Compound, Symmetry, Theory, Remark, Highest optical phonon frequency at Γ [cm-1]
Cd2Hg3STe4, Cm, PET-MAD-S 1.6+D3(BJ) (machine-learned potential), without LO-TO splitting, 254